V8Co (I4/mmm) / MACE-MPA-0 (machine-learned potential) / shear modulus (Hill average): 53.44 GPa / Young's modulus (Hill average): 147.1 GPa / elastic constant C11: 287.8 GPa / elastic constant C12: 150.7 GPa / elastic constant C13: 154.7 GPa / elastic constant C33: 285.7 GPa
Cs2AgCuO4 (Amm2) / SevenNet-0 (machine-learned potential) / shear modulus (Hill average): 10.55 GPa / Young's modulus (Hill average): 28.14 GPa / Poisson's ratio (Hill average): 0.334 / longitudinal speed of sound in a polycrystal: 3.138 km/s / transverse speed of sound in a polycrystal: 1.568 km/s / elastic Debye temperature: 180.9 K
ordered Mn3Si0.25Ge0.75 (Pm-3m) / MACE-MPA-0 (machine-learned potential) / shear modulus (Hill average): 66.00 GPa / Young's modulus (Hill average): 169.4 GPa / highest zone-centre vibration of the computed cell: 332.4 cm⁻¹ / energy of mixing from Mn3Ge and Mn3Si in the Fm-3m structure: 3.795 meV/atom / Poisson's ratio (Hill average): 0.284 / longitudinal speed of sound in a polycrystal: 5.221 km/s
ordered Cd0.2Hg0.8Se0.2Te0.8 (P1) / PET-MAD-S 1.6 (machine-learned potential) / shear modulus (Hill average): 12.18 GPa / Young's modulus (Hill average): 33.15 GPa / highest zone-centre vibration of the computed cell: 166.8 cm⁻¹ / energy of mixing from Cd5SeTe4 and Hg5SeTe4 in the I-4 structure: -0.825 meV/atom / Poisson's ratio (Hill average): 0.361 / longitudinal speed of sound in a polycrystal: 2.773 km/s
HfSc2Ru2Ga (I4/mmm) / PET-OMAD-S (machine-learned potential) / shear modulus (Hill average): 67.99 GPa / Young's modulus (Hill average): 173.9 GPa / highest zone-centre vibration of the computed cell: 310.4 cm⁻¹ / energy of mixing from Sc3Ru2Ga and Hf3Ru2Ga in the P4/mmm structure: -21.16 meV/atom / Poisson's ratio (Hill average): 0.279 / longitudinal speed of sound in a polycrystal: 4.992 km/s
CrFe5Ni6 (C2/m) / PET-OMat-S (machine-learned potential) / shear modulus (Hill average): 89.82 GPa / Young's modulus (Hill average): 228.2 GPa / Poisson's ratio (Hill average): 0.270 / longitudinal speed of sound in a polycrystal: 5.812 km/s / transverse speed of sound in a polycrystal: 3.262 km/s / elastic Debye temperature: 483.0 K
Ca2ZrPbO6 (R3) / SevenNet-l3i5 (machine-learned potential) / shear modulus (Hill average): 54.10 GPa / Young's modulus (Hill average): 141.4 GPa / elastic constant C11: 219.4 GPa / elastic constant C12: 106.8 GPa / elastic constant C13: 80.82 GPa / elastic constant C33: 153.4 GPa
Na3LaAs2 (C2/m) / DFT-PBEsol / shear modulus (Hill average): 27.41 GPa / Young's modulus (Hill average): 67.28 GPa / Poisson's ratio (Hill average): 0.227 / longitudinal speed of sound in a polycrystal: 4.299 km/s / transverse speed of sound in a polycrystal: 2.554 km/s / elastic Debye temperature: 293.7 K
K4ZnCdPbSn (Cm) / PET-OMAD-S (machine-learned potential) / shear modulus (Hill average): 8.08 GPa / Young's modulus (Hill average): 20.25 GPa / highest zone-centre vibration of the computed cell: 206.4 cm⁻¹ / energy of mixing from K4Zn2PbSn and K4Cd2PbSn in the Amm2 structure: 1.599 meV/atom / Poisson's ratio (Hill average): 0.253 / longitudinal speed of sound in a polycrystal: 2.530 km/s
MoRuNi (P2_1/m) / PET-OMat-S (machine-learned potential) / shear modulus (Hill average): 98.70 GPa / Young's modulus (Hill average): 261.5 GPa / Poisson's ratio (Hill average): 0.325 / longitudinal speed of sound in a polycrystal: 6.003 km/s / transverse speed of sound in a polycrystal: 3.058 km/s / elastic Debye temperature: 429.4 K
MnFe2Ni (I4/mmm) / MEAM (force field) / shear modulus (Hill average): 47.44 GPa / Young's modulus (Hill average): 129.3 GPa / elastic constant C11: 194.5 GPa / elastic constant C12: 146.1 GPa / elastic constant C13: 138.3 GPa / elastic constant C33: 182.4 GPa
Ag12AlSn3 (P4/mmm) / PET-OMAD-S (machine-learned potential) / shear modulus (Hill average): 23.27 GPa / Young's modulus (Hill average): 64.98 GPa / elastic constant C11: 127.2 GPa / elastic constant C12: 93.10 GPa / elastic constant C13: 94.94 GPa / elastic constant C33: 121.1 GPa
CdHg5Se6 (P31m) / DFT-PBEsol / shear modulus (Hill average): 13.92 GPa / Young's modulus (Hill average): 38.28 GPa / energy of mixing from CdSe and HgSe in the P63mc structure: 2.199 meV/atom / Poisson's ratio (Hill average): 0.375 / longitudinal speed of sound in a polycrystal: 3.026 km/s / transverse speed of sound in a polycrystal: 1.353 km/s
Ga2AlP2Sb (Imm2) / PET-MAD-S 1.6 (machine-learned potential) / shear modulus (Hill average): 39.97 GPa / Young's modulus (Hill average): 100.1 GPa / Poisson's ratio (Hill average): 0.252 / Vickers hardness (empirical estimate): 6.035 GPa / longitudinal speed of sound in a polycrystal: 5.338 km/s / transverse speed of sound in a polycrystal: 3.075 km/s
CaIr2RhAl4 (R-3m) / PET-OMat-S (machine-learned potential) / shear modulus (Hill average): 55.84 GPa / Young's modulus (Hill average): 139.4 GPa / elastic constant C11: 249.0 GPa / elastic constant C12: 90.62 GPa / elastic constant C13: 45.68 GPa / elastic constant C33: 90.68 GPa
MoRh4 (I4/mmm) / PET-OMat-S (machine-learned potential) / shear modulus (Hill average): 131.0 GPa / Young's modulus (Hill average): 332.6 GPa / elastic constant C11: 444.5 GPa / elastic constant C12: 98.69 GPa / elastic constant C13: 173.6 GPa / elastic constant C33: 379.1 GPa
LiCdI3 (C2/m) / PET-MAD-S 1.6+D3(BJ) (machine-learned potential) / shear modulus (Hill average): 4.30 GPa / Young's modulus (Hill average): 11.55 GPa / Poisson's ratio (Hill average): 0.344
ordered LiAlSe0.5S1.5 (C2) / PET-MAD-S 1.6 (machine-learned potential) / shear modulus (Hill average): 23.64 GPa / Young's modulus (Hill average): 60.41 GPa / highest zone-centre vibration of the computed cell: 430.9 cm⁻¹ / energy of mixing from LiAlS2 and LiAlSe2 in the I-42d structure: 3.018 meV/atom / Poisson's ratio (Hill average): 0.278 / longitudinal speed of sound in a polycrystal: 5.609 km/s
W2CoRuCu3Ni (C2/m) / PET-OMat-S (machine-learned potential) / shear modulus (Hill average): 59.76 GPa / Young's modulus (Hill average): 164.2 GPa / highest zone-centre vibration of the computed cell: 245.2 cm⁻¹ / Poisson's ratio (Hill average): 0.374 / longitudinal speed of sound in a polycrystal: 4.870 km/s / transverse speed of sound in a polycrystal: 2.187 km/s
Ta2WMn (Pmma) / MACE-MPA-0 (machine-learned potential) / shear modulus (Hill average): 112.7 GPa / Young's modulus (Hill average): 299.5 GPa / Poisson's ratio (Hill average): 0.329 / longitudinal speed of sound in a polycrystal: 5.303 km/s / transverse speed of sound in a polycrystal: 2.679 km/s / elastic Debye temperature: 355.8 K
MgIrGe (P-62m) / SevenNet-0 (machine-learned potential) / shear modulus (Hill average): 26.54 GPa / Young's modulus (Hill average): 74.71 GPa / elastic constant C11: 197.1 GPa / elastic constant C12: 115.2 GPa / elastic constant C13: 113.8 GPa / elastic constant C33: 146.9 GPa
Ti4FeRu3Al8 (P-43m) / MACE-MPA-0+D3(BJ) (machine-learned potential) / shear modulus (Hill average): 43.05 GPa / Young's modulus (Hill average): 119.7 GPa / highest zone-centre vibration of the computed cell: 419.4 cm⁻¹ / energy of mixing from TiRuAl2 and TiFeAl2 in the F-43m structure: -1.374 meV/atom / Poisson's ratio (Hill average): 0.391
Y2Pd5SiGe (P4mm) / MACE-MPA-0 (machine-learned potential) / shear modulus (Hill average): 42.34 GPa / Young's modulus (Hill average): 113.5 GPa / highest zone-centre vibration of the computed cell: 324.7 cm⁻¹ / energy of mixing from Y2Pd5Si2 and Y2Pd5Ge2 in the P4/mmm structure: 0.578 meV/atom / Poisson's ratio (Hill average): 0.341 / longitudinal speed of sound in a polycrystal: 4.560 km/s
BaAg2VSeS3 (P1) / SevenNet-l3i5 (machine-learned potential) / shear modulus (Hill average): 10.98 GPa / Young's modulus (Hill average): 28.79 GPa / highest zone-centre vibration of the computed cell: 403.4 cm⁻¹ / Poisson's ratio (Hill average): 0.311 / longitudinal speed of sound in a polycrystal: 2.917 km/s / transverse speed of sound in a polycrystal: 1.527 km/s
Ca2AlGaO5 (P1) / MACE-MPA-0+D3(BJ) (machine-learned potential) / shear modulus (Hill average): 72.72 GPa / Young's modulus (Hill average): 186.2 GPa / highest zone-centre vibration of the computed cell: 791.6 cm⁻¹ / energy of mixing from Ca2Ga2O5 and Ca2Al2O5 in the Ima2 structure: 1.609 meV/atom / Poisson's ratio (Hill average): 0.280 / longitudinal speed of sound in a polycrystal: 7.708 km/s
SrMgGa (Pnma) / PET-OMat-S (machine-learned potential) / shear modulus (Hill average): 15.85 GPa / Young's modulus (Hill average): 40.53 GPa / highest zone-centre vibration of the computed cell: 198.2 cm⁻¹ / Poisson's ratio (Hill average): 0.279 / longitudinal speed of sound in a polycrystal: 3.788 km/s / transverse speed of sound in a polycrystal: 2.098 km/s
FeCo4 (R-3m) / MEAM (force field) / shear modulus (Hill average): 76.95 GPa / Young's modulus (Hill average): 205.8 GPa / elastic constant C11: 367.2 GPa / elastic constant C12: 153.3 GPa / elastic constant C13: 111.5 GPa / elastic constant C33: 407.0 GPa
La2TeH4 (R-3m) / DFT-PBEsol / shear modulus (Hill average): 41.10 GPa / Young's modulus (Hill average): 102.8 GPa / elastic constant C11: 140.0 GPa / elastic constant C12: 43.05 GPa
Ti5Pd6Al (Immm) / PET-OMat-S (machine-learned potential) / shear modulus (Hill average): 37.77 GPa / Young's modulus (Hill average): 104.2 GPa / highest zone-centre vibration of the computed cell: 298.2 cm⁻¹ / Poisson's ratio (Hill average): 0.380 / longitudinal speed of sound in a polycrystal: 4.912 km/s / transverse speed of sound in a polycrystal: 2.160 km/s
Mo4AlSi3Ge4 (Imm2) / PET-MAD-S 1.6 (machine-learned potential) / shear modulus (Hill average): 151.0 GPa / Young's modulus (Hill average): 351.0 GPa / highest zone-centre vibration of the computed cell: 364.2 cm⁻¹ / energy of mixing from MoAlGe and MoSiGe in the I4mm structure: -12.43 meV/atom / Poisson's ratio (Hill average): 0.162 / longitudinal speed of sound in a polycrystal: 7.013 km/s
MnFeTi3O8 (Cm) / MACE-MPA-0 (machine-learned potential) (remark: not the ground state) / shear modulus (Hill average): 41.26 GPa / Young's modulus (Hill average): 112.3 GPa / highest zone-centre vibration of the computed cell: 643.4 cm⁻¹ / Poisson's ratio (Hill average): 0.360 / longitudinal speed of sound in a polycrystal: 6.708 km/s / transverse speed of sound in a polycrystal: 3.133 km/s
Ca6CoNiMn2O12 (R32) / PET-OMat-S+D3(BJ) (machine-learned potential) (remark: not the ground state) / shear modulus (Hill average): 74.29 GPa / Young's modulus (Hill average): 186.7 GPa / highest zone-centre vibration of the computed cell: 646.7 cm⁻¹ / Poisson's ratio (Hill average): 0.256 / longitudinal speed of sound in a polycrystal: 7.251 km/s / transverse speed of sound in a polycrystal: 4.151 km/s